First-principles data

With r2SCAN meta-GGA, we obtain for InGa3Sb4 in P3m1 a V/N of 30 Å^3/atom.
With SevenNet-0 (machine-learned potential), we obtain for HfZrTaN3 in P3m1, No. 156 a V/N of 12 Å^3/atom.